With r2SCAN shifted to the HSE06 gap, we obtain for monoclinic PaUO₅ (space group C2/c, No. 15) a photon energy hν at the 1 per micron onset of direct absorption of 3.98 eV, a theoretical absorption onset relative to the band gap of 0.43 eV, a photon energy hν at the 10 per micron onset of direct absorption of 6.06 eV, a direct absorption coefficient at 589 nm of 0.00 per μm and a photovoltaic efficiency limit of a 0.5 μm film from direct optical transitions of 0.1 %.

With r2SCAN+rVV10 shifted to the HSE06 gap, we obtain for monoclinic KGdSiSe₄ (space group P2₁, No. 4) a photon energy hν at the 1 per micron onset of direct absorption of 3.22 eV, a theoretical absorption onset relative to the band gap of 0.15 eV, a photon energy hν at the 10 per micron onset of direct absorption of 3.83 eV, a direct absorption coefficient at 589 nm of 0.00 per μm and a photovoltaic efficiency limit of a 0.5 μm film from direct optical transitions of 2.6 %.

With r2SCAN+rVV10 shifted to the HSE06 gap, we obtain for monoclinic C₇H₄FO₅PZn₂ (space group P2₁/c, No. 14) a photon energy hν at the 1 per micron onset of direct absorption of 4.67 eV, a theoretical absorption onset relative to the band gap of 0.00 eV, a photon energy hν at the 10 per micron onset of direct absorption of 4.72 eV, a direct absorption coefficient at 589 nm of 0.00 per μm and a photovoltaic efficiency limit of a 0.5 μm film from direct optical transitions of 0.0 %.

Calculations on triclinic C₇H₁₂Li₂O₁₁S (space group P1̄, No. 2) with r2SCAN+rVV10 shifted to the HSE06 gap yield a photon energy hν at the 1 per micron onset of direct absorption of 3.77 eV, a theoretical absorption onset relative to the band gap of 0.04 eV, a photon energy hν at the 10 per micron onset of direct absorption of 3.77 eV, a direct absorption coefficient at 589 nm of 0.00 per μm and a photovoltaic efficiency limit of a 0.5 μm film from direct optical transitions of 0.3 %.

Calculations on triclinic C₄H₂₆B₁₄N₄O₂₆ (space group P1̄, No. 2) with r2SCAN+rVV10 shifted to the HSE06 gap yield a photon energy hν at the 1 per micron onset of direct absorption of 8.18 eV, a theoretical absorption onset relative to the band gap of 0.56 eV, a photon energy hν at the 10 per micron onset of direct absorption of 8.75 eV, a direct absorption coefficient at 589 nm of 0.00 per μm and a photovoltaic efficiency limit of a 0.5 μm film from direct optical transitions of 0.0 %.

Calculations on trigonal NaTlZrF₆ (space group P3̄1c, No. 163) with r2SCAN shifted to the HSE06 gap yield a photon energy hν at the 1 per micron onset of direct absorption of 6.78 eV, a theoretical absorption onset relative to the band gap of 0.03 eV, a photon energy hν at the 10 per micron onset of direct absorption of 6.99 eV, a direct absorption coefficient at 589 nm of 0.00 per μm and a photovoltaic efficiency limit of a 0.5 μm film from direct optical transitions of 0.0 %.

With r2SCAN+U shifted to the HSE06 gap, we obtain for CrO(OH) (space group Pmn21) a photon energy hν at the 1 per micron onset of direct absorption of 4.59 eV, a theoretical absorption onset relative to the band gap of 0.24 eV, a photon energy hν at the 10 per micron onset of direct absorption of 4.87 eV, a direct absorption coefficient at 589 nm of 0.00 per μm and a photovoltaic efficiency limit of a 0.5 μm film from direct optical transitions of 0.0 %.

Calculations on orthorhombic Mg₂TaN₃ (space group Cmc2₁, No. 36) with r2SCAN shifted to the HSE06 gap yield a photon energy hν at the 1 per micron onset of direct absorption of 4.75 eV, a theoretical absorption onset relative to the band gap of 0.58 eV, a photon energy hν at the 10 per micron onset of direct absorption of 5.13 eV, a direct absorption coefficient at 589 nm of 0.00 per μm and a photovoltaic efficiency limit of a 0.5 μm film from direct optical transitions of 0.0 %.